{"compound": "SiO2 on Si(001) (model 2)", "system": "Si atom (bonded to 4 O at 1.62 to 1.65 Å; 3.9 Å from the defect's centre; 2.3 Å into the amorphous SiO2 from the interface) at interstitial H (charge +1; 5.4 Å into the amorphous SiO2 from the interface) in a stack", "method": "PBEsol ΔSCF on HSE06 geometries", "remark": "atoms' shifts narrowly missed their lab check; one small model of the interface; the frozen core made Si's shifts 12% too large in test molecules", "ΔBE (Si 2p, same atom, with defect minus without) [eV]": 0.59, "Si 2p ΔBE, initial-state part (with defect minus without, same atom) [eV]": 0.61, "final-state contribution to the Si 2p core-level shift relative to the same atom without the defect [eV]": -0.02}
{"compound": "diamond cubic Si", "system": "substitutional germanium impurity complexed with a vacancy, charge +2, atom: Si with 3 Si at 2.35 to 2.38 Å and 1 Ge at 2.41 Å, 2.4 Å from the defect", "method": "r2SCAN ΔSCF", "remark": "such values missed their lab check; one k-point can split like atoms by about 0.3 eV; the frozen core may make Si's shifts 10 to 20% too large; less sure, as charge may have moved towards the hole", "Si 2p core-level binding energy shift from the defect-free crystal [eV]": 0.50, "final-state contribution to the Si 2p core-level shift relative to the perfect crystal [eV]": -0.11}
{"compound": "SiO2 on 4H-SiC(11-20)", "system": "Si atom (bonded to 1 O at 1.67 Å and 3 C at 1.81 to 1.92 Å; 1.8 Å from the defect's centre; 0.8 Å into the 4H-SiC from the interface) at a C dangling bond (backed by three Si) (charge -1; 0.8 Å into the 4H-SiC from the interface) in a stack", "method": "r2SCAN ΔSCF on HSE06 geometries", "remark": "atoms' shifts narrowly missed their lab check; one small model of the interface; the frozen core made Si's shifts 12% too large in test molecules", "Si 2p binding energy shift with respect to the average in the interior of defect-free 4H-SiC [eV]": -0.42}